{"compound": "BaSr2O3", "space_group": "Immm", "method": "r2SCAN meta-GGA", "E_f [eV per atom]": -2.88}
{"compound": "ordered Ba0.5Sr0.5MnO3", "space_group": "P63/mmc", "method": "r²SCAN+U", "largest atomic magnetic moment [μ_B]": 2.55, "energy of the lowest non-ferromagnetic order relative to the ferromagnetic state [meV per magnetic atom]": -65}
{"compound": "(010) InAl2N3 surface", "space_group": "Cmc21", "method": "r2SCAN meta-GGA", "γ_surf [J/m2]": 2.02}
{"compound": "Ag2CuFeO4", "space_group": "P2/m", "method": "r²SCAN+U", "MFP above which phonons contribute half of κL at 300 K from the Boltzmann transport equation with r²SCAN+U [nm]": 51.6, "r2SCAN+U BTE 4ph share of heat-carrying phonon scattering at T = 300 K [%]": 17.0}